Calculated properties

Crystal & Symmetry & Theory & Valence-band separation E$_{v1}$ − E$_{v2}$ [eV] \\
\hline
CeCu2K2S4 & C2/m & r2SCAN & 0.25 \\
K$_{5}$In$_{3}$F$_{14}$ & No. 128 & r2SCAN & 0.00 \\
K$_{2}$UTiO$_{6}$ & No. 225 & r2SCAN & 0.00 \\
Rb$_{2}$CaThO$_{4}$ & No. 10 & r2SCAN & 0.40 \\
CdI$_{2}$ (cadmium diiodide) & No. 166 & r²SCAN+rVV10 & 0.00 \\
Fr$_{2}$TlSbBr$_{6}$ & No. 225 & r²SCAN+rVV10 & 2.32 \\
P$_{4}$N$_{4}$Br$_{8}$ & No. 86 & r²SCAN+rVV10 & 0.00 \\
C12H16INO2S & P21 & r²SCAN+rVV10 & 0.00 \\
In2Sn2Te5 & C2/m & r²SCAN+rVV10 & 1.02 \\
Ba$_{2}$Si (dibarium silicide) & No. 62 & r2SCAN & 0.19 \\
C$_{13}$H$_{17}$N$_{7}$O & No. 2 & r²SCAN+rVV10 & 0.01 \\
C$_{2}$H$_{8}$Cl$_{2}$N$_{4}$O$_{2}$Zn & No. 2 & r²SCAN+rVV10 & 0.00 \\